With r²SCAN+rVV10, we obtain for triclinic C15H13ClN2OS (space group P-1, No. 2) a dNN(C–Cl) of 1.74 Å.
With r²SCAN+rVV10, we obtain for monoclinic C15H11FO (space group Cc, No. 9) a dNN(C–H) of 1.08 Å, a dNN(C–O) of 1.23 Å, a nearest-neighbour spacing d(C–C) of 1.35 Å and a dNN(C–F) of 1.35 Å.
Calculations on K2PmTbO4 (space group P2/m) with r²SCAN yield a dNN(Tb–O) of 2.32 Å, a dNN(Pm–O) of 2.38 Å and a dNN(K–O) of 2.79 Å.
Calculations on tetragonal Nb5GaGe2 (space group I4/mcm, No. 140) with r²SCAN yield a nearest-neighbour spacing d(Ga–Ga) of 2.56 Å, a nearest-neighbour spacing d(Nb–Nb) of 2.56 Å and a dNN(Nb–Ge) of 2.70 Å.
Calculations on tetragonal LaRu2Ga2 (space group I4/mmm, No. 139) with r²SCAN yield a nearest-neighbour spacing d(Ru–Ru) of 2.35 Å, a dNN(Ru–Ga) of 2.56 Å and a dNN(La–Ru) of 3.28 Å.
Calculations on SrNi2Ga9 (space group P6/mmm) with r²SCAN yield a dNN(Ni–Ga) of 2.27 Å and a dNN(Sr–Ga) of 3.45 Å.
Calculations on triclinic NaWF6 (space group P-1, No. 2) with r²SCAN+U+rVV10 yield a dNN(W–F) of 1.88 Å and a dNN(Na–F) of 2.23 Å.
With r²SCAN, we obtain for rhombohedral La4PtAgAu2 (space group R-3m, No. 166) a dNN(La–Pt) of 3.08 Å, a dNN(La–Au) of 3.13 Å and a dNN(La–Ag) of 3.31 Å.